Within DFT-r2SCAN, Rb2Sr2UO6 (C2/m) is found to have an average Bader volume per Rb atom of 26.8 Å3, an average Bader volume per Sr atom of 17.6 Å3, an average Bader volume per U atom of 14.5 Å3 and an average Bader volume per O atom of 17.9 Å3.
Mg2Al2S5 (P-3m1) was studied in r²SCAN+rVV10, where its average Bader volume per Mg atom equals 5.5 Å3, its average Bader volume per Al atom equals 5.4 Å3 and its average Bader volume per S atom equals 31.4 Å3.
La2MnNi3Sb4 (P-4m2) was studied in DFT-r2SCAN, where its average Bader volume per La atom equals 22.6 Å3, its average Bader volume per Mn atom equals 14.7 Å3, its average Bader volume per Ni atom equals 15.7 Å3 and its average Bader volume per Sb atom equals 25.9 Å3.
Within r²SCAN+rVV10, AgScI4 (P2/m) is found to have an average Bader volume per Ag atom of 20.5 Å3, an average Bader volume per Sc atom of 11.5 Å3 and an average Bader volume per I atom of 44.2 Å3.
Sr3Au4 (R-3) was studied in DFT-r2SCAN, where its average Bader volume per Sr atom equals 19.0 Å3 and its average Bader volume per Au atom equals 32.7 Å3.
TaPd2Pt8 (C2/m) was studied in DFT-r2SCAN, where its average Bader volume per Ta atom equals 11.2 Å3, its average Bader volume per Pd atom equals 14.3 Å3 and its average Bader volume per Pt atom equals 16.2 Å3.
ThVN3 (P1) was studied in DFT-r2SCAN, where its average Bader volume per Th atom equals 17.2 Å3, its average Bader volume per V atom equals 6.8 Å3 and its average Bader volume per N atom equals 11.9 Å3.
Within DFT-r2SCAN, Pd2CuGa8 (C2/m) is found to have an average Bader volume per Pd atom of 19.6 Å3, an average Bader volume per Cu atom of 13.0 Å3 and an average Bader volume per Ga atom of 16.8 Å3.
Within DFT-r2SCAN, Ca2N2I (C2/c) is found to have an average Bader volume per Ca atom of 13.5 Å3, an average Bader volume per N atom of 15.6 Å3 and an average Bader volume per I atom of 42.8 Å3.
Ca7SnN6 (Ibam) was studied in DFT-r2SCAN, where its average Bader volume per Ca atom equals 13.7 Å3, its average Bader volume per Sn atom equals 15.7 Å3 and its average Bader volume per N atom equals 20.8 Å3.
Within r²SCAN+U, MgMnAsO6 (P-31c) is found to have an average Bader volume per Mg atom of 4.8 Å3, an average Bader volume per Mn atom of 6.5 Å3, an average Bader volume per As atom of 5.7 Å3 and an average Bader volume per O atom of 12.0 Å3.
Y3GaSe6 (Cmc21) was studied in r²SCAN+rVV10, where its average Bader volume per Y atom equals 15.4 Å3, its average Bader volume per Ga atom equals 14.8 Å3 and its average Bader volume per Se atom equals 32.8 Å3.